First-principles data

With vdW-DF3-opt1, we obtain for Cu2In2SeSTe2 [C2] a cell volume per atom of 26.1 Å³/atom.
With GGA-PBEsol, we obtain for Ta5TiCN5 [P3m1] a cell volume per atom of 10.6 Å³/atom.
Calculations on Mg2ScNbO6 [Fm-3m] with BEEF-vdW yield a cell volume per atom of 12.8 Å³/atom.
With PET-MAD-S 1.6 (machine-learned potential), we obtain for Ge3Sn [P-6m2] a cell volume per atom of 26.1 Å³/atom.